Computed values

1. transition state for the gas-phase protolysis reaction PtF$_{6}$ + HBr → PtBrF$_{5}$ + HF, step 2 of 2 on the triplet surface: ωB97X-D3(BJ) platinum–fluorine distance for the bond that the reaction cleaves 2.50 angstrom, MBO(Pt–F) for the bond broken during the reaction 0.17, hydrogen–bromine distance for the bond that the reaction cleaves 3.83 angstrom, MBO(H–Br) for the bond broken during the reaction 0.00, Pt–Br distance (bond formed in the reaction) 3.15 angstrom, Pt–Br Mayer BO (bond made in the reaction) 0.20
2. pristine (111) facet of Pt, ordered monolayer of the phosphonic acid C11H25O4P (R-PO(OH)2 → RPO3H* + ½ H2, R = 11-hydroxyundecyl), 5 molecules/nm², 1 per cell: BEEF-vdW on rev-vdW-DF2 geometries (remark: not checked against measurements) substrate work function before coating 5.92 eV
3. amorphous 1:4:1 indium-gallium-zinc oxide, O atom (bonded to 1 In and 2 Ga; 3.06 Å from the defect) at interstitial H (charge -1; as a hydroxyl; nearest metals Ga at 2.3 Å, Ga at 2.4 Å, Ga at 2.6 Å, Ga at 2.7 Å and Ga at 2.8 Å): r²SCAN (remark: not checked against measurements; a learned potential made the glass; metals trap two of the electrons, and in HSE06 such forms are almost never as stable as charge +1; includes a lasting rearrangement of the glass; without the cell's charged background, about 0.2 eV higher per unit of positive charge; with the core hole its sign may differ) O 1s XPS binding energy shift (initial-state approximation) referenced to the mean of all O sites in the defect-free film 0.21 eV, initial-state O 1s core-level shift (CLS) from the same atom's binding energy in the pristine structure -0.26 eV
4. hydroxylated α-cristobalite SiO$_{2}$(101) (single silanols, 4.9 OH/nm²), band of the bend of OH bonded to Al and Si (one mode per cell) at the reacting site after the step O-SiMe3* + Al2Me6 → O-Al2Me5* + SiMe4 (earlier: SiMe3(NMe2) binds at O-H and loses NMe2 as HNMe2), supercell cross-section 1.6 nm²: GGA-PBEsol (remark: such values missed their lab check in r2SCAN+rVV10; the product may have lower forms) harmonic frequency 1032 cm^-1